formula & case & method & remark & result \\
\hline
a free-standing (011) film of 8 cation layers cut from monoclinic (P21/c) HfO2 & bare & r2SCAN+rVV10 & not checked against measurements & mean cation Bader charge in cation layer 1 (counted from the surface, mean of both faces) 2.58 e; mean cation Bader charge in cation layer 2 (counted from the surface, mean of both faces) 2.64 e; mean cation Bader charge in cation layer 3 (counted from the surface, mean of both faces) 2.65 e; mean cation Bader charge in cation layer 4 (counted from the surface, mean of both faces) 2.65 e \\
freestanding Hf$_{0.5}$Zr$_{0.5}$O$_2$ membrane with (110) faces and 8 cation layers, derived from the polar oIII polymorph (Pca2_1) & [001] polar axis, Hf and Zr on alternating atomic planes, HF adsorbed on both surfaces at 1 per 37 Å² each & r2SCAN+rVV10 & not checked against measurements & mean cation Bader charge in cation layer 1 (counted from the surface, mean of both faces) 2.66 e; mean cation Bader charge in cation layer 2 (counted from the surface, mean of both faces) 2.67 e; mean cation Bader charge in cation layer 3 (counted from the surface, mean of both faces) 2.67 e; mean cation Bader charge in cation layer 4 (counted from the surface, mean of both faces) 2.67 e \\
c-ZrO$_2$ (111) slab in vacuum (Fm-3m, 4 cation layers) & bare slab, symmetry preserved & r2SCAN+rVV10 & not checked against measurements; keeps its phase only while its symmetry is held & mean cation Bader charge in cation layer 1 (counted from the surface, mean of both faces) 2.69 e; mean cation Bader charge in cation layer 2 (counted from the surface, mean of both faces) 2.72 e \\
a free-standing (111) film of 4 cation layers cut from brookite (Pbca) TiO2 & indexed on a 9.2 × 5.4 × 5.1 Å cell, bare & r2SCAN+rVV10 & not checked against measurements & mean cation Bader charge in cation layer 1 (counted from the surface, mean of both faces) 2.29 e; mean cation Bader charge in cation layer 2 (counted from the surface, mean of both faces) 2.34 e \\